First-principles data

HSE06 gives NdP5 (space group No. 11) (remark: 4f levels left out) a calculated smallest direct gap of 1.41 eV.